First-principles data

| compound | symmetry | system | theory | remark | result |
|---|---|---|---|---|---|
| bare (0001)-oriented Ru | - | band of the skeletal bend at CH bonded to two C and N (mixed with the rock of CH3 bonded to C; Ru-N stretch of N bonded to two C and Ru; the highest in wavenumber of 3 such; one mode per cell) at the reacting site after the step SiH3(NiPr2) → SiH3* + NiPr2*, supercell cross-section 1.0 nm² | r2SCAN+rVV10 | such values missed their lab check in r2SCAN+rVV10; the product may have lower forms | harmonic frequency 429 cm-1; harmonic freq. (deuterated, H → D) 366 cm-1 |
| amorphous InGaZnO4 with 6.9 OH per nm² | - | band of the O-H stretch of OH bonded to Al (one mode per cell) at the reacting site after the step O-AlMe(OiPr)* + H2O → O-Al(OH)(OiPr)* + CH4 (earlier: AlMe2(OiPr) monomer binds at O-H and loses Me as CH4), 1.2 nm² cell | r2SCAN+rVV10 | such values missed their lab check in r2SCAN+rVV10; one small patch, and a learned potential made the glass; the product may have lower forms | harmonic frequency 3910 cm-1; fundamental frequency in the Morse oscillator model 3725 cm-1; harmonic freq. (deuterated, H → D) 2848 cm-1 |
| monoclinic O$_2$Zr | - | Si replacing Zr adjacent to N replacing O, charge -1, at a 4-fold site of O, C1 symmetry, local vibrational mode: the 3rd highest of 3, shared by the defect's Si and N | DFT (r2SCAN) | its lab check passed, but had no case like this; may lie within the host's longitudinal optical band | harmonic vibrational frequency 821 cm-1 |
| cubic AsGa | - | Si replacing As adjacent to O replacing As, charge 0, Cs symmetry, local vibrational mode: the highest of 6 | RPBE at r2SCAN's lattice | - | harmonic wavenumber for a supercell of 64 lattice sites with single-k-point sampling 414 cm-1 |
| diamond (C) | - | H at an interstitial site adjacent to N on a lattice site, charge +1, C3v symmetry, local vibrational mode: the only one, mainly a stretch of N-H | DFT (r2SCAN) | rough, as the stretch pulls hard on its neighbours | harmonic vibrational frequency 2599 cm-1; harmonic wavenumber with deuterium substituted for the hydrogen atom of the defect 1866 cm-1 |
| α-Ge | - | O at an interstitial site adjacent to Ga on a lattice site, at the measured lattice, charge -1, C1 but nearly Cs symmetry, local vibrational mode: the highest of 2, an asymmetric Ge-O-Ge stretch | DFT-PBEsol | - | harmonic wavenumber for a supercell of 64 lattice sites with single-k-point sampling 771 cm-1 |
| hydroxylated m-HfO$_2$(-111) (2.3 terminal OH and 2.3 μ-OH per nm²) | - | band of the O-H stretch of OH bonded to Hf (one mode per cell) at the reacting site after the step O-H* + O-Hf(OH)3* → (O)2Hf(OH)2* + H2O (earlier: HfCl4 binds at O-H and loses Cl as HCl, then H2O replaces the grafted group's Cl with OH, releasing HCl (three times)), supercell cross-section 1.3 nm² | rev-vdW-DF2 | such values missed their lab check in r2SCAN+rVV10; the product may have lower forms | harmonic frequency 3798 cm-1 |
| OH-terminated α-cristobalite SiO$_2$(101) with 4.9 single Si-OH groups per nm² | - | band of the Hf-C stretch of CH3 bonded to Hf (mixed with the torsion of OH bonded to Si; one mode per cell) at the reacting site after the step O-H* + Hf(MeCp)2Me(OMe) → O-Hf(MeCp)2Me* + MeOH, supercell cross-section 1.6 nm² | r2SCAN+rVV10 | such values missed their lab check in r2SCAN+rVV10; the product may have lower forms | harmonic frequency 469 cm-1 |
| CuAu-I ordered In$_{0.5}$Ga$_{0.5}$As | - | Ga vacancy adjacent to Si replacing In, In and Ga in alternate (001) planes (the real alloy is mostly random), charge -2, C1 symmetry, local vibrational mode: the highest of 3 | PBEsol at r2SCAN's lattice | - | harmonic wavenumber for a supercell of 64 lattice sites with single-k-point sampling 372 cm-1 |
| wurtzite GaN | P63mc | Ca on Ga's site next to interstitial F, charge -1, C1 symmetry, local vibrational mode: the highest of 9, mostly of atoms other than the defect's F | PBEsol at r2SCAN's lattice | - | harmonic vibrational frequency 792 cm-1 |
| MgO | Fm-3m | N replacing O adjacent to Ga replacing Mg, charge 0, C4v symmetry, local vibrational mode: the only one, mainly a stretch of Ga-N | RPBE at r2SCAN's lattice | its lab check passed, but had no case like this; may lie within the host's longitudinal optical band | harmonic vibrational frequency 710 cm-1 |
| (0001)-oriented β-Si$_3$N$_4$ with 6.0 NH$_2$ and 6.0 NH surface species per nm² | - | band of the scissor of NH2 bonded to Si (one mode per cell) at the reacting site before the step N-H* + B2H6 → N-B2H5* + H2, supercell cross-section 1.5 nm² | rev-vdW-DF2 | such values missed their lab check in r2SCAN+rVV10 | harmonic frequency 1479 cm-1 |
| wurtzite AlN | P63mc | interstitial N next to interstitial N, charge -1, C1 symmetry, local vibrational mode: the 3rd highest of 3 found about its light atoms | PBEsol at r2SCAN's lattice | the defect has a further local mode, which wasn't calculated | harmonic vibrational frequency 962 cm-1 |
| bare Ir(111) | - | band of the Ir-C stretch of CH3 bonded to Al and Ir (one mode per cell) at the reacting site before the step Cl* + AlMe2* → AlMe2Cl (earlier: AlMe2Cl monomer dissociates at its bond to Cl), 1.0 nm² cell | DFT-PBEsol | such values missed their lab check in r2SCAN+rVV10 | harmonic frequency 451 cm-1 |
| otherwise hydrogen-terminated Si(110) surface | - | band of the scissor of SiH2 bonded to Ge and Si (one mode per cell) at the reacting site after the step Si2H6(g) → Si2H5* + H* (at two bonded surface atoms (bare Si and bare Ge)), supercell cross-section 1.3 nm² | rev-vdW-DF2 | the product may have lower forms | harmonic frequency 881 cm-1 |
| zinc-blende CdTe | F-43m | Ag on Cd's site next to Na on Cd's site, charge 0, Cs symmetry, local vibrational mode: the highest of 4 found about its light atoms | RPBE at r2SCAN's lattice | may lie within the host's longitudinal optical band | harmonic wavenumber for a supercell of 64 lattice sites with single-k-point sampling 171 cm-1 |
| B3 AlAs | - | Si replacing Al adjacent to C replacing As, charge 0, C3v symmetry, local vibrational mode: the 3rd highest of 5 found about its light atoms, mostly of atoms other than the defect's Si and C, 2-fold degenerate, in a phonon gap | HSE06 at r2SCAN's lattice | its lab check passed, but had no case like this; further local modes may be missing | harmonic wavenumber for a supercell of 64 lattice sites with single-k-point sampling 292 cm-1 |
| zinc-blende GaP | F-43m | N on P's site next to O on P's site, charge 0, Cs symmetry, local vibrational mode: the 2nd highest of 5 | RPBE at r2SCAN's lattice | - | harmonic wavenumber for a supercell of 64 lattice sites with single-k-point sampling 475 cm-1 |
| Si0.5Ge0.5(100)-(2×1), with one H on each dimer atom | - | band of the wag of CH2 bonded to C and N (3 modes per cell) at the reacting site after the step Si-H* + Hf(NEtMe)4 → Si-Hf(NEtMe)3* + HNEtMe, 1.2 nm² cell | r2SCAN+rVV10 | one random arrangement of the alloy; the product may have lower forms | harmonic band position averaged over modes with intensities as weights 1362 cm-1 |
| 4H-SiC | P63mc | P on Si's site next to interstitial O, 4H polytype, charge -1, Cs symmetry, local vibrational mode: the 3rd highest of 5, in a phonon gap | DFT (r2SCAN) | its lab check passed, but had no case like this | harmonic vibrational frequency 661 cm-1; ω$_{harm}$ (one ¹²C → ¹³C, 1.88 Å from defect P) 647 cm-1 |
| cubic O$_3$Y$_2$ | Ia-3 | Si replacing Y adjacent to N replacing O, charge +4, C1 symmetry, local vibrational mode: the highest of 6 | DFT (r2SCAN) | its lab check passed, but had no case like this | harmonic vibrational frequency 966 cm-1; wavenumber ν̃ in the harmonic approximation (Si-30 replacing Si-28 on the defect's Si site) 963 cm-1; harmonic LVM frequency (defect nitrogen as ¹⁵N instead of ¹⁴N) 946 cm-1 |
| H-capped In$_{0.5}$Ga$_{0.5}$P(001)-(2×2) | - | band of the umbrella of CH3 bonded to Zn (one mode per cell) at the reacting site after the step Zn(CH3)2(g) + H* → ZnCH3* + CH4(g) (at a surface P atom; with one H on each dimer), supercell cross-section 1.3 nm² | r2SCAN+rVV10 | the product may have lower forms | harmonic frequency 1180 cm-1; harmonic freq. (deuterated, H → D) 922 cm-1 |
| bixbyite O$_3$Sc$_2$ | - | H at an interstitial site adjacent to Mg replacing Sc, charge 0, C1 symmetry, local vibrational mode: the 2nd highest of 3, a bend or wag of H across its bond to O | PBEsol at r2SCAN's lattice | - | harmonic vibrational frequency 1202 cm-1 |
| bare (111)-oriented Al | - | band of the bend of CH bonded to two C (the 5th highest in wavenumber of 6 such; 3 modes per cell) at the reacting site after the step RuCp2 → Ru(C5H5)* + C5H5*, supercell cross-section 1.1 nm² | DFT-PBEsol | such values missed their lab check in r2SCAN+rVV10; the product may have lower forms | harmonic band position averaged over modes with intensities as weights 811 cm-1 |